Simulation summary

MACE-MPA-0 (machine-learned potential) run on TaV4C5 [#139] finished: formation energy = -0.5 eV/atom
GGA-PBE run on PbAu2BaO4 [#12], ε_biax = -1.5% in the (001) plane finished: lattice constant a = 12.24 Å, lattice constant b = 3.749 Å, lattice constant c = 7.007 Å, density = 8.364 g/cm³, mean distance to the nearest neighbour = 2.101 Å, shortest distance from Ba to its first shell of neighbours = 2.639 Å
SevenNet-l3i5 (machine-learned potential) run on Pb2AsTaO6 [#225] (remark: without LO-TO splitting) finished: highest zone-center phonon = 790 cm-1
rev-vdW-DF2 run on MoTaSe4 [#187], ε_biax = +2.4% in the (0001) plane finished: lattice constant a = 3.458 Å, lattice constant c = 12.81 Å, density = 7.419 g/cm³, mean distance to the nearest neighbour = 2.591 Å, shortest distance from Se to its first shell of neighbours = 2.574 Å, longest distance from Se to its first shell of neighbours = 2.609 Å
HSE run on PtS2, 2D slab finished: electron affinity = 4.3 eV
GGA-PBEsol run on GaAlP2 [#115], ε_biax = -2% in the (001) plane finished: hole mass (harmonic mean over directions) = 0.286 m_e, energy relative to the unstrained cell = 7.211 meV/atom, mean in-plane stress, positive in tension = -2.847 GPa
LDA run on Al6Cu2NiMn3 [#10] finished: density of states within about 0.4 eV of the Fermi level = 0.516 states/eV per atom, spin polarisation near the Fermi level = -22.11 %, largest spin moment on one atom = 2.033 μB
MACE-MPA-0 (machine-learned potential) run on SiSn [#51], ε_[010] = -3%, uniaxial finished: energy relative to the unstrained cell = 3.564 meV/atom, uniaxial stress, positive in tension = -1.383 GPa